Computed values

Heusler AlCu2Ti by vdW-DF3-opt1 => density of states within about 0.4 eV of the Fermi level 0.454 states/eV per atom
Nb5S2 (space group P-1, No. 2) by r2SCAN+D3(BJ) => density of states within about 0.4 eV of the Fermi level 0.656 states/eV per atom